{"formula": "Cl-terminated Si(100)-(2×1) (one Cl per dimer atom)", "case": "C atom (in C2H4O; bonded to 3 H and C) of reacted MeCHO (inserted into a surface Si-Si bond), surface coverage 0.85 nm⁻²", "xc": "HSE06 ΔSCF on r2SCAN+rVV10 geometries", "remark": "other products may be lower", "C 1s binding energy (referenced to the vacuum level of the adsorbate-free surface, calibrated to one measured line) [eV]": 289.92}
{"formula": "gaseous InH2(NEt2)", "case": "name: (diethylamido)dihydridoindium", "xc": "B2GP-PLYP-D3(BJ)//ωB97X-D3(BJ)", "remark": "not checked against measurements", "vertical ionization potential [eV]": 7.75, "ionization energy (adiabatic) [eV]": 7.15, "EA_ad [eV]": 0.39, "VDE (anion) [eV]": 1.13}
{"formula": "gas-phase ion-pair formation e⁻ + BCl2(NMe3) → BCl(NMe3)⁺ + Cl⁻ + e⁻", "xc": "ωB97M-V//ωB97X-D3(BJ)", "remark": "not checked against measurements", "thermodynamic threshold (T = 0 K) [eV]": 6.77}
{"formula": "bare Cu(111) slab", "case": "Cl atom (bonded to Si, and to Cu of the surface) of intact adsorbed SiMe3Cl, surface coverage 1.14 nm⁻²", "xc": "r2SCAN on r2SCAN+rVV10 geometries", "remark": "the hole is probably overscreened in this small cell", "net Bader charge of the core-ionized chlorine atom, core-hole charge included [e]": -0.09, "core-hole-induced increase in the adsorbate's Bader electron count (overestimates CT)": 0.29}
{"formula": "an extra Cu atom in amorphous SiO2 with one OH group to six Si", "case": "charge -1, Fermi level at mid-gap, mean over cells' lowest sites", "xc": "r2SCAN", "remark": "not checked against measurements; the glass is a bond-switching model", "solution energy referenced to bulk Cu [eV]": 3.22, "solution energy relative to a free copper atom [eV]": -0.67}
{"formula": "Pca2₁ ZrO2 with La on 6.25% and Mo on 3.12% of the cation sites", "case": "fully relaxed, single Zr29La2MoO64 SQS", "xc": "r2SCAN+rVV10", "remark": "not checked against measurements", "lattice constant a [Å]": 5.305, "unit-cell edge b [Å]": 5.103, "c [Å]": 5.120}
{"formula": "elementary step CHC* + * → C2* + H* on Ni(111)", "xc": "optB88-vdW//rev-vdW-DF2", "remark": "not checked against measurements", "energy of reaction with all species adsorbed separately [eV]": 0.53}
{"formula": "SiCl adlayer on Si-terminated C54-TiSi2(111)", "case": "1.36 nm² of surface per periodic cell", "xc": "rev-vdW-DF2", "remark": "not checked against measurements; the surface itself rearranges", "average formation energy per adsorbate at a coverage of 2.9 nm⁻², relative to gas-phase SiH4, HCl and H2 [eV]": -1.27, "average formation energy per adsorbate at a coverage of 4.4 nm⁻², relative to gas-phase SiH4, HCl and H2 [eV]": -1.26, "average formation energy per adsorbate at a coverage of 8.8 nm⁻², relative to gas-phase SiH4, HCl and H2 [eV]": -1.17, "average formation energy per adsorbate at a coverage of 10.3 nm⁻², relative to gas-phase SiH4, HCl and H2 [eV]": -1.03}
{"formula": "gaseous ScH(OMe)2", "case": "name: hydridodimethoxoscandium", "xc": "binary-encounter-Bethe (BEB) theory on Hartree-Fock orbitals with an ωB97M-V threshold", "remark": "not checked against measurements; Hartree-Fock's electronic state may differ from DFT's", "⟨σ_ion v⟩ for Maxwellian electrons at kT_e = 2 eV [m³/s]": 3.3e-16, "⟨σ_ion v⟩ for Maxwellian electrons at kT_e = 3 eV [m³/s]": 2.6e-15, "⟨σ_ion v⟩ for Maxwellian electrons at kT_e = 5 eV [m³/s]": 1.6e-14, "⟨σ_ion v⟩ for Maxwellian electrons at kT_e = 10 eV [m³/s]": 8.4e-14}
{"formula": "(101) surface of α-cristobalite SiO2 with a single-silanol density of 4.9 nm⁻²", "case": "Hf atom (in C6H20Hf2N3O3; bonded to 3 O, and to 2 O of the surface) of the adsorbed product of the step Hf-O-H* + Hf(NMe2)4 → Hf-O-Hf(NMe2)3* + HNMe2 (earlier: HfCl4 binds at O-H and loses Cl as HCl, then H2O replaces the grafted group's Cl with OH, releasing HCl (three times)), surface coverage 0.61 nm⁻²", "xc": "r2SCAN ΔSCF on r2SCAN+rVV10 geometries", "remark": "not checked against measurements; the product may have lower forms; less sure for a transition metal in a compound", "initial-state part of the Hf 4f7/2 shift (relative to Hf bonded to 4 N in gaseous Hf(NMe2)4) [eV]": 2.27}
{"formula": "Al(CH3)Cl2/IrAl(110) with mixed Al/Ir termination", "xc": "optB88-vdW//rev-vdW-DF2", "remark": "the same calculation in rev-vdW-DF2 missed its lab check", "ΔE_ads (negative for stable adsorption) [eV]": -1.94, "E_form using solid Al and CH4, HCl and H2 gases as references [eV]": -3.72}
{"formula": "ZrO2", "sg": "Pca21", "case": "O-site P (P_O), lattice site of multiplicity 4 and Wyckoff letter a, bonded to 3 Zr and 1 O, bond lengths averaging 2.23 Å", "xc": "DD-RSH-CAM", "distance between P and its nearest neighbor Zr in the -1 charge state [Å]": 2.39, "displacement of P from the lattice site in charge state -1 [Å]": 0.64}
{"formula": "In-Ga-Zn oxide (amorphous, 1:4:1 metal atomic ratio)", "case": "Ga atom (with a share of the trapped electrons; neighbours O at 1.87, 1.89 and 1.93 Å; nearest metal In at 2.60 Å; 3.46 Å from the defect) at interstitial H (charge -1; as a hydroxyl; nearest metals Ga at 2.4 Å, Ga at 2.4 Å, Ga at 2.5 Å, In at 2.7 Å and In at 2.9 Å)", "xc": "r2SCAN", "remark": "a learned potential made the glass; metals trap two of the electrons, and in HSE06 such forms are almost never as stable as charge +1; includes a lasting rearrangement of the glass", "number of s electrons gained within the atom's sphere on introducing the defect": 0.10}
{"formula": "ScAl", "sg": "Pm-3m", "case": "one Cl atom captured by the Sc monovacancy", "xc": "r2SCAN+rVV10 on rescaled r2SCAN geometries", "remark": "not checked against measurements", "log10 of the vacancy-to-host-atom ratio at which half of the chlorine is trapped at 100 °C": -16.5, "log10 of the vacancy-to-host-atom ratio at which half of the chlorine is trapped at 400 °C": -9.8, "log10 of the vacancy-to-host-atom ratio at which half of the chlorine is trapped at 800 °C": -6.7}
{"formula": "InGaZnO4 quenched into the amorphous state at 3 K ps⁻¹", "case": "O atom (bonded to 2 In and 1 Zn; 2.90 Å from the defect) at interstitial H (charge -1; as a hydroxyl; nearest metals In at 2.5 Å, Zn at 2.6 Å, In at 2.6 Å, Ga at 2.8 Å and Zn at 2.8 Å)", "xc": "LAK on r2SCAN geometries", "remark": "such values missed their lab check; a learned potential made the glass; it may ionize in a larger cell; metals trap two of the electrons, and in HSE06 such forms are almost never as stable as charge +1", "¹⁷O quadrupolar coupling constant C_Q [MHz]": 4.14}
{"formula": "N_O in a-In2O3", "case": "in place of an O atom that had three In nearest neighbors at 2.07, 2.08 and 2.14 Å", "xc": "DD-PBE0", "remark": "a learned potential made the glass; not checked against measurements, and a related check on crystals missed; one site in one model", "O-vacancy filling reaction energy vs. ½N2 (q_empty = 0, q_filled = -1, E_F at CBM, favorable below zero) [eV]": 1.25, "O-vacancy filling reaction energy vs. ½N2 (q_empty = +2, q_filled = -1, E_F at CBM, favorable below zero) [eV]": 1.79}
{"formula": "Si0.5Ge0.5(100)-(2×1), with one H on each dimer atom, after replacing 6.5 H per nm² by Cl", "case": "1.23 nm² cell", "xc": "r2SCAN+rVV10", "remark": "from a provisional projection; one random arrangement of the alloy", "mean ICOHP for Cl-Si pairs where the added Cl binds to 1 Si [eV]": -7.47, "average Cl–Si ICOBI of added Cl atoms coordinated to 1 Si": 0.94}
{"formula": "In-Ga-Zn oxide (amorphous, 4:1:1 metal atomic ratio)", "case": "In atom (bonded to 5 O; to 6 O without the defect; 2.56 Å from the defect) at an O vacancy holding one H (charge -1; as H on metal; the missing O was bonded to 3 In and 1 Ga; nearest metals In at 2.2 Å, In at 2.2 Å, Ga at 2.6 Å, In at 2.9 Å and In at 3.0 Å)", "xc": "r2SCAN", "remark": "such values missed their lab check, which had only other elements; a learned potential made the glass; metals trap two of the electrons, and in HSE06 such forms are almost never as stable as charge +1; includes a lasting rearrangement of the glass; the sign means little, as η is near 1", "quadrupole coupling constant C_Q of ¹¹⁵In [MHz]": -185, "EFG tensor asymmetry": 0.91}
{"formula": "an isolated pair of neutral Be and Tc atoms", "case": "lowest electronic state found, classical scattering by the repulsive part of the potential, by centre-of-mass energy", "xc": "scalar-relativistic CCSD(T)", "remark": "not checked against measurements", "diffusion cross-section Q⁽¹⁾ at E = 100 eV [Å²]": 2.18, "diffusion cross-section Q⁽¹⁾ at E = 300 eV [Å²]": 1.20, "diffusion cross-section Q⁽¹⁾ at E = 1000 eV [Å²]": 0.534, "diffusion cross-section Q⁽¹⁾ at E = 3000 eV [Å²]": 0.220}
{"formula": "m-HfO2", "case": "O-site S (S_O), on O bonded to 3 Hf at 2.08 Å on average, magnetization 0 μB per cell at charge +8 and 1 μB per cell at charge +7", "xc": "HISS + one-dimensional multiphonon theory with HSE06 coupling", "remark": "it has rearranged away from the named sites; the same atoms are lower as another defect; one charge is never the lowest (negative U); an unsure charge correction; the carrier changes its orbital on the way; one vibration describes it poorly; from an extrapolated curve; near or past the s-wave limit, so it only shows fast capture; such values missed their lab check badly, and real capture can be far faster", "direct multiphonon electron capture cross-section at 300 K, charge state +8 [cm²]": 4.8e-13}
{"formula": "amorphous In-Zn oxide (In:Zn = 1:3)", "case": "Zn atom (bonded to 4 O; 3.60 Å from the defect) at an O vacancy (charge +2; the missing O was bonded to 1 In and 3 Zn; nearest metals Zn at 1.7 Å, In at 2.0 Å, Zn at 2.6 Å, Zn at 3.1 Å and Zn at 3.2 Å)", "xc": "r2SCAN", "remark": "not checked against measurements; a learned potential made the glass; without the cell's charged background, about 0.2 eV higher per unit of positive charge; with the core hole its sign may differ", "Zn 1s binding energy shift in the initial-state approximation, relative to the Zn mean in the pristine film [eV]": 0.34, "initial-state zinc 1s core-electron binding energy minus that of the same atom without the defect [eV]": 0.05}
{"formula": "AlN(10-10) (clean surface)", "case": "surface Al atom (bonded to 3 N, and to O of the adsorbate; level with the adsorbate-free surface's top heavy atom) beside intact adsorbed HCOOH, surface coverage 1.08 nm⁻²", "xc": "HSE06 ΔSCF on r2SCAN+rVV10 geometries", "remark": "its lab check passed, but had no case like this; at best metastable, as a reacted form is lower", "Al 2p3/2 binding energy shift relative to the substrate peak [eV]": 0.57}
{"formula": "Al(iPr-amd)(C2H5)2 adsorbed on Al/Co-terminated CoAl(110)", "case": "iPr-amd: N,N'-diisopropylacetamidinate", "xc": "rev-vdW-DF2", "remark": "this method missed its lab check; some starts fell apart, so it may be short-lived", "ΔE_ads (negative for stable adsorption) [eV]": -1.41, "E_form using solid Al and CH4, NH3 and H2 gases as references [eV]": 6.80}
{"formula": "amorphous Ga-Zn-O with Ga:Zn = 1:1", "case": "O vacancy holding one H (charge 0; as H on metal; the missing O was bonded to 1 Ga and 2 Zn; nearest metals Zn at 1.5 Å, Zn at 2.1 Å, Ga at 2.7 Å, Ga at 3.0 Å and Ga at 3.4 Å)", "xc": "r2SCAN", "remark": "not checked against measurements; a learned potential made the glass; this form is never the stable one in HSE06", "rms width of the whole ESR spectrum from In, Ga and H hyperfine coupling [mT]": 66.5, "rms EPR linewidth ΔB_rms (whole pattern, In, Ga and H hyperfine structure, top-contributing nucleus left out) [mT]": 3.3, "unpaired-spin participation ratio relative to the cell size (about 160 atoms)": 0.041}